Calculated properties

Task: estimate the PBEsol result for a (112̄0)-oriented BaRuPtO₆ surface in No. 149 (5.3 Å slab).
Answer: maximum local spin moment 0.529 μB